Calculated properties

wurtzite GaP (P63mc), (10-10) surface, 6.7 Å film / PBE+D3(BJ)+SOC / electron affinity χ 3.77 eV; vs measured: GaP (F-43m): electron affinity 4 eV (300 K)
WGeSi (I4mm), neutral W vacancy, 27-atom cell, from the pure elements / GGA-PBE (remark: doubtful: it includes the strain energy of another functional's geometry) / defect formation energy 2.02 eV
Na5LiC6 (#44), (010) surface plane, 6.1 Å thin film / r2SCAN+D3(BJ)-ATM / valence band maximum below the vacuum level 4.85 eV
BaNbMnAs2 (I-4m2), (100) surface, 4.0 Å film / GGA-PBEsol / density of states within about 0.2 eV of the Fermi energy 0.517 states/eV per atom / spin polarisation of the electronic states near the Fermi level -70.03 % / max. atomic spin moment m_s 3.020 μ_B